DFT results

| Formula | Space group | experiment | Method | Result |
|---|---|---|---|---|
| TlCuThSe3 | Cmcm | - | r2SCAN+rVV10 shifted to the HSE06 gap | refractive index n along [100] at λ = 589 nm 3.18; real part of the refractive index for E ∥ b at 589 nm 2.96; refractive index for 589 nm light polarised parallel to the c-axis 3.12 |
| CsRbNiCl4 | P21/m | - | r2SCAN+U+rVV10 shifted to the HSE06 gap | RI at 589 nm (vibration direction 36° from a) 1.68; real part of the refractive index for E ∥ b at 589 nm 1.68; RI at 589 nm (51° from the c axis) 1.72 |
| BiCdCl | Cm | - | r2SCAN+rVV10 shifted to the HSE06 gap | RI at 589 nm (close to the ab-plane normal) 3.00; real part of the refractive index for E ∥ b at 589 nm 3.13; RI at 589 nm (vibration direction 8° from a) 3.66 |
| HoHS | P-6m2 | - | r2SCAN shifted to the HSE06 gap | RI at 589 nm (polarization ⊥ c) 2.78; refractive index for 589 nm light polarised parallel to the c-axis 2.72 |
| RbAgBiF5 | C2/c | - | r2SCAN shifted to the HSE06 gap | RI at 589 nm (20° from the c axis) 1.60; RI at 589 nm (vibration direction 33° from a) 1.63; real part of the refractive index for E ∥ b at 589 nm 1.63 |
| YAgSnTe3 | Cmcm | - | r2SCAN+rVV10 shifted to the HSE06 gap | refractive index n along [100] at λ = 589 nm 5.74; real part of the refractive index for E ∥ b at 589 nm 5.00; refractive index for 589 nm light polarised parallel to the c-axis 4.94 |
| BaTmFe4O7 | P21 | - | r2SCAN+U shifted to the HSE06 gap | RI at 589 nm (42° from the c axis) 2.16; RI at 589 nm (vibration direction 43° from a) 2.27; real part of the refractive index for E ∥ b at 589 nm 2.31 |
| KCaAlF6 | Imma | - | r2SCAN shifted to the HSE06 gap | refractive index n along [100] at λ = 589 nm 1.39; real part of the refractive index for E ∥ b at 589 nm 1.40; refractive index for 589 nm light polarised parallel to the c-axis 1.39 |
| UBrCl2 | Cmcm | - | r2SCAN+rVV10 shifted to the HSE06 gap | refractive index n along [100] at λ = 589 nm 2.29; real part of the refractive index for E ∥ b at 589 nm 2.11; refractive index for 589 nm light polarised parallel to the c-axis 2.11 |
| NaErMgCl6 | P-31c | - | r2SCAN+rVV10 shifted to the HSE06 gap | RI at 589 nm (polarization ⊥ c) 1.73; refractive index for 589 nm light polarised parallel to the c-axis 1.71 |
| SrB4O6F2 | P-1 | - | r2SCAN shifted to the HSE06 gap | RI at 589 nm (close to the ab-plane normal) 1.45; RI at 589 nm (vibration direction 9° from a) 1.52; 589 nm refractive index along an indicatrix axis inclined at 37° to b 1.53 |
| Li4PbFeO6 | C2 | - | r2SCAN+U shifted to the HSE06 gap | 589 nm refractive index along an indicatrix axis inclined at 50° to b 1.84; 589 nm refractive index along an indicatrix axis inclined at 42° to b 2.23; RI at 589 nm (vibration direction 34° from a) 2.54 |
| Cs2Pb2SeS2 | C2/m | - | r2SCAN+rVV10 shifted to the HSE06 gap | RI at 589 nm (10° from the c axis) 2.68; real part of the refractive index for E ∥ b at 589 nm 2.94; RI at 589 nm (vibration direction 21° from a) 3.48 |
| NaHSO4·H2O | Cc | refractive index 1.47 (at 589 nm, greatest principal value, 298 K) | r2SCAN shifted to the HSE06 gap | RI at 589 nm (45° from the c axis) 1.47; real part of the refractive index for E ∥ b at 589 nm 1.51; RI at 589 nm (vibration direction 18° from a) 1.51 |
| SrBiBS4 | C2/m | - | r2SCAN+rVV10 shifted to the HSE06 gap | RI at 589 nm (vibration direction 38° from a) 2.54; RI at 589 nm (26° from the c axis) 2.81; real part of the refractive index for E ∥ b at 589 nm 3.14 |
| AgCuF3 | C2/c | - | r2SCAN shifted to the HSE06 gap | real part of the refractive index for E ∥ b at 589 nm 1.82; RI at 589 nm (vibration direction 16° from a) 1.82; RI at 589 nm (19° from the c axis) 1.87 |
| K2LaSmSe4 | P2/m | - | r2SCAN+rVV10 shifted to the HSE06 gap | n(589 nm, E ⊥ ab) 2.30; real part of the refractive index for E ∥ b at 589 nm 2.49; refractive index n along [100] at λ = 589 nm 2.49 |
| ZnMn3F8 | C222 | - | r2SCAN+U shifted to the HSE06 gap | refractive index n along [100] at λ = 589 nm 1.44; real part of the refractive index for E ∥ b at 589 nm 1.46; refractive index for 589 nm light polarised parallel to the c-axis 1.47 |
| CsAgUTe3 | Cmcm | - | r2SCAN+rVV10 shifted to the HSE06 gap | refractive index n along [100] at λ = 589 nm 2.88; real part of the refractive index for E ∥ b at 589 nm 2.67; refractive index for 589 nm light polarised parallel to the c-axis 2.67 |
| UO2At | Cmcm | - | r2SCAN+rVV10 shifted to the HSE06 gap | refractive index n along [100] at λ = 589 nm 2.40; real part of the refractive index for E ∥ b at 589 nm 3.30; refractive index for 589 nm light polarised parallel to the c-axis 3.63 |
| Tl3AtBr2 | Immm | - | r2SCAN shifted to the HSE06 gap with spin–orbit coupling | refractive index n along [100] at λ = 589 nm 2.89; real part of the refractive index for E ∥ b at 589 nm 3.01; refractive index for 589 nm light polarised parallel to the c-axis 2.86 |
| C7H8Cl2O4 | C2 | - | r2SCAN+rVV10 shifted to the HSE06 gap | n(589 nm, E ⊥ ab) 1.54; refractive index n along [100] at λ = 589 nm 1.61; real part of the refractive index for E ∥ b at 589 nm 1.76 |
| AcRe2O8Br | C2/m | - | r2SCAN shifted to the HSE06 gap | real part of the refractive index for E ∥ b at 589 nm 1.84; refractive index n along [100] at λ = 589 nm 1.85; n(589 nm, E ⊥ ab) 1.91 |
| CrHfNbO6 | P42nm | - | r2SCAN+U shifted to the HSE06 gap | RI at 589 nm (polarization ⊥ c) 2.23; refractive index for 589 nm light polarised parallel to the c-axis 2.36 |